Calculated properties

- two-step thermal ALD of Rh on Rh(211), with a [RhCl(CO)$_{2}$]2 dose followed by a NH$_{3}$ dose, doses: 10 Pa for 2 s then 100 Pa for 10 s, with 5 s purges: a mean-field microkinetic model on RPBE//rev-vdW-DF2 (worse than guessing on published processes) (remark: this model missed its lab check; every site acts as a step edge in the model; the model has no sink for the precursor's carbon, so any that stays limits growth; unlimited, CVD-like growth from an endless supply of gas) net Rh gain per ALD cycle at a substrate temperature of 200 °C 10 atoms/nm², net Rh gain per ALD cycle at a substrate temperature of 300 °C 1100 atoms/nm²